First-principles data

[r²SCAN ΔSCF on r²SCAN+rVV10 geometries] Ru(0001) surface with a 1/4 ML p(2×2) oxygen adlayer in hcp hollow sites, C atom (bonded to 3 H and C; one of 3 alike) of intact adsorbed tBuCOOH, coverage 0.99 per nm² (remark: its lab check passed, but had no case like this; the hole is probably overscreened in this small cell; a charge-transfer final state, so the main line may lie higher): C 1s binding energy (referenced to the Fermi level, calibrated to one measured line) = 285.49 eV
[r²SCAN+rVV10] P21/c monoclinic phase of Hf0.5Zr0.5O2 with Be dopants at 3.12% of cation sites and charge-neutralizing O vacancies at 1.56% of sites, clamped to the polar phase's (001) plane at +2% biaxial strain, in its own lowest orientation, one quasi-random Zr16Hf15BeO63 cell (remark: not checked against measurements): shortest axis of the pseudocubic unit cell = 5.126 angstrom, intermediate pseudocubic lattice parameter = 5.139 angstrom, longest pseudocubic lattice parameter = 5.349 angstrom
[a collision-limit estimate on ωB97M(2)//PBE0-D3(BJ) with Lindemann falloff] the gas-phase reaction Ru(CH2CHCH2)2(cod) → Ru(CH2CHCH2)(cod) + CH2CHCH2, cod: 1,5-cyclooctadiene (remark: not checked against measurements; far from the other functionals): log10 of the upper-bound first-order rate constant (s⁻¹) at 300 °C under 100 Pa of N2 = -5.2
[r²SCAN+rVV10] NH2/NH-terminated β-Si3N4(0001) with 6.0 NH2 nm⁻² and 6.0 NH nm⁻², surface N atom (bonded to 2 H, and to C of the adsorbate; 1.8 Å above the adsorbate-free surface's top heavy atom) beside reacted HCHO (turned into CH4NO (with NH2 from the slab, on Si)), coverage 0.67 per nm² (remark: other products may be lower): shortest N–H bond = 1.01 angstrom, d_max(N–H) = 1.02 angstrom, substrate–adsorbate bond distance d(N–C) = 1.43 angstrom
[DFT-r2SCAN] low-density amorphous InGaZnO4 (5.24 g/cm³), O atom (bonded to 2 Ga and 1 Zn; 2.95 Å from the defect) at an O vacancy holding one H (charge +1; as H on metal; the missing O was bonded to 2 Ga and 1 Zn; nearest metals Ga at 1.8 Å, Zn at 2.0 Å, Ga at 2.7 Å, Zn at 3.1 Å and Zn at 3.6 Å) (remark: such values missed their lab check; a learned potential made the glass): NQCC C_Q for ¹⁷O = -5.22 MHz, EFG tensor asymmetry = 0.73
[r²SCAN on r²SCAN+rVV10 geometries] silicon-rich a-SiN:H ([H] = 13 at.%, cell composition Si52N56H16), reaction Si-Si + H2O → Si-OH + H-Si of one molecule with one Si-Si bond, at one 2.37 Å bond picked for a low product, with the attacked Si bonded to 3 N and 1 Si, and the leaving Si to 3 N and 1 Si at angles of 98°, 98° and 117° to the bond (remark: the same calculation in r2SCAN+rVV10 missed its lab check on reaction energies; the glass is a bond-switching model): overall reaction energy from the free gas molecule and guest-free glass to the product (negative if downhill) = -2.84 eV
[DFT-r2SCAN] Si2CN4 (space group Aea2), Ge on C's site: Bader charge of the Ge atom in charge state 0 = 1.67 e, Bader charge of the Ge atom in charge state -1 = 1.31 e, Bader charge of the Ge atom in charge state -2 = 1.03 e
[scalar-relativistic Hartree-Fock] pair of neutral Rb and Zr atoms in vacuum, lowest electronic state found, relative to the separate atoms (remark: not checked against measurements): interaction energy at a separation of 0.3 Å = 9315.1 eV, interaction energy at a separation of 0.35 Å = 6211.8 eV, interaction energy at a separation of 0.4 Å = 4347.1 eV, interaction energy at a separation of 0.45 Å = 3184.0 eV, interaction energy at a separation of 0.5 Å = 2293.1 eV, interaction energy at a separation of 0.6 Å = 1241.2 eV
[B2GP-PLYP-D3(BJ)//ωB97X-D3(BJ)] gaseous InH3(NMe3), name: trihydrido(trimethylamine)indium (remark: not checked against measurements; the ion is at best metastable): vertical photodetachment energy of the anion (loosely associated fragments) = 1.26 eV
[RPBE] Si impurity in the coherent twin boundary (Σ3 [1-10](111) symmetric tilt) of FCC Rh, 1.33 solute atoms per nm² (remark: the same calculation in r2SCAN missed its lab check): min. E_seg, E(most stable segregation site) − E(most stable site in bulk Rh) = -0.06 eV
[r²SCAN+rVV10//rev-vdW-DF2] the reaction CH3N(CH2)CH2C(CH2)O* → CH2N(CH2)CH2C(CH2)O* + H* on Cu(111) (remark: not checked against measurements): surface reaction energy ΔE, each adsorbate in its own cell = 0.74 eV
[rev-vdW-DF2] Ru(PF3)4 adsorbed on Al-terminated RuAl(100) (remark: some starts fell apart, so it may be short-lived): shortest F–Al bond length between adsorbate and surface = 1.92 angstrom, maximum Ru-P bond length within the adsorbate = 2.21 angstrom, maximum F-P bond length within the adsorbate = 1.87 angstrom
[scalar-relativistic ωB97M-V] pair of neutral I and Ir atoms in vacuum, lowest electronic state found, head-on collision, by centre-of-mass energy (remark: not checked against measurements): minimum approach distance at an energy of 300 eV = 1.019 angstrom, minimum approach distance at an energy of 1000 eV = 0.764 angstrom, minimum approach distance at an energy of 3000 eV = 0.563 angstrom
[HSE06 on r²SCAN geometries] amorphous mixed oxide of indium, gallium and zinc in the atomic proportions 1:3:6, O atom (bonded to 1 In, 1 Ga and 2 Zn; 2.88 Å from the defect) at interstitial H (charge +1; as a hydroxyl; nearest metals Zn at 2.5 Å, In at 2.5 Å, Zn at 2.8 Å, In at 2.8 Å and Zn at 2.8 Å) (remark: such values missed their lab check; a learned potential made the glass): NQCC C_Q for ¹⁷O = -2.10 MHz
[G₀W₀@r²SCAN + r²SCAN relaxation energies] zinc-blende GaP, H at an interstitial site (remark: not converged with the cell's size; not checked against measurements): transition level ε(1+/1-) measured from the VBM = 1.40 eV
[PBEsol on HSE06 geometries] Hf0.5Zr0.5O2/SiO2 on Si(001), model's 2 O atoms bonded to two Hf, one Si and one Zr in the amorphous Hf0.5Zr0.5O2 in a stack (remark: atoms' shifts narrowly missed their lab check; one small model of the interface; includes this model's interface dipole): avg. initial-state O 1s CLS w.r.t. the average BE within a-SiO2 on the upper channel face = 0.55 eV, lowest O 1s binding energy shift in the initial-state approximation with respect to the average line position within the amorphous SiO2 on top of the channel = 0.53 eV, highest O 1s binding-energy shift in the initial-state approximation, referenced to the average inside the amorphous SiO2 on top of the channel = 0.57 eV